Computed values

otherwise H-terminated (111) face of diamond, reaction NH2* → NH* + H* (decomposition of an adsorbed fragment; the group's H moves to a surface C atom that is two bonds from its site) at two neighbouring top atoms (C-NH2 and bare C), 0.88 nm² surface cell; r²SCAN+rVV10; length of the new H-C bond in the product 1.11 Å